Computed values

r2SCAN meta-GGA predicts that Pt3Rb (space group Pmmn) has a mean atomic volume of 27.0 Å³/atom. r2SCAN+U+rVV10 shifted to the HSE06 gap predicts that Br6Fr2LiMo (space group Fm-3m) has a long-wavelength limit of the optical refractive index n∞ of 1.96, an electronic part of the relative permittivity (εel) of 3.85, a refractive index at a wavelength of 589 nm of 2.03, an Abbe no. of 19, a direct absorption edge (α = 1 μm⁻¹) of 3.53 eV and a calculated optical absorption onset relative to Eg of 0.55 eV.